Crystal, Space group, Theory, Remark, Result
tetragonal Cu2MgGeTe4, No. 121, r2SCAN+rVV10, -, bulk modulus 53 GPa
In3PS3, Pmn21, r2SCAN+rVV10, -, elastic constant (C11) 83.6 GPa; elastic constant (C12) 8.4 GPa; elastic constant (C13) 23.2 GPa; elastic constant (C22) 63.9 GPa; elastic constant (C23) 23.8 GPa; elastic constant (C33) 41.0 GPa
rhombohedral Y8GaSe4S3, No. 166, DFT (r2SCAN), -, reflectance (450 nm) 23 %; reflectance (550 nm) 33 %; reflectance (633 nm) 44 %; reflectance (650 nm) 46 %
monoclinic CuNi2(PO4)2, No. 14, r2SCAN+U, -, "electrons per atom (filled shells, Cu 3d) 9.2; band centre from the valence band top (filled shells, Cu 3d) -1.77 eV; electrons per atom (filled shells, Ni 3d) 8.2; band centre from the valence band top (filled shells, Ni 3d) -2.79 eV; electrons per atom (filled shells, P 3p) 1.0; band centre from the valence band top (filled shells, P 3p) -5.79 eV"
orthorhombic YCoRu, No. 74, DFT (r2SCAN), "metallic, and in good metals electrons carry most of the heat", bulk over shear modulus 3.33; longitudinal sound speed 4.78 km/s; transverse sound speed 2.21 km/s; mean sound speed 2.49 km/s; Debye temperature 290 K; minimum lattice thermal conductivity 0.78 W/(m K)
tetragonal Hf2Ni2Sb, No. 127, DFT (r2SCAN), -, colour CIELAB (L*) 78; colour CIELAB (a*) 1; colour CIELAB (b*) 6; colour CIELAB (C*) 6
SrAu3Al4, P4/mmm, DFT (r2SCAN), -, shear modulus 36.6 GPa; Young's modulus 96.8 GPa; Poisson ratio 0.32; density 8.10 g/cm³; hydrostatic bulk modulus 90.0 GPa; universal anisotropy index 0.32
tetragonal Ba5Ga2As, No. 140, DFT (r2SCAN), "metallic, and in good metals electrons carry most of the heat", bulk over shear modulus 1.85; longitudinal sound speed 2.93 km/s; transverse sound speed 1.64 km/s; mean sound speed 1.82 km/s; Debye temperature 161 K; minimum lattice thermal conductivity 0.30 W/(m K)
tetragonal La2MnRh4Sb3, No. 115, DFT (r2SCAN), -, "electrons per atom (filled shells, Rh 4d) 8.5; band centre from the Fermi level (filled shells, Rh 4d) -2.67 eV; electrons per atom (filled shells, Sb 5s) 1.5; band centre from the Fermi level (filled shells, Sb 5s) -10.32 eV; electrons per atom (filled shells, Sb 5p) 3.4; band centre from the Fermi level (filled shells, Sb 5p) -3.84 eV"
KLiPtCl6, P312, r2SCAN+rVV10, -, mean Bader charge (K) 0.88 e; mean Bader charge (Li) 0.91 e; mean Bader charge (Pt) 1.10 e; mean Bader charge (Cl) -0.48 e
tetragonal ordered LaCo2Ge0.5Si1.5, No. 99, DFT (r2SCAN), -, volume 16.5 Å³/atom
orthorhombic Nb6W5Fe, No. 71, DFT (r2SCAN), -, plasma frequency 4.89 eV; rms Fermi velocity 5.30 ×10⁵ m/s; resistivity times mean free path 11.9 ×10⁻¹⁶ Ω m²; lowest plasma frequency 4.46 eV; highest plasma frequency 5.51 eV; resistivity times mean free path along best axis 9.78 ×10⁻¹⁶ Ω m²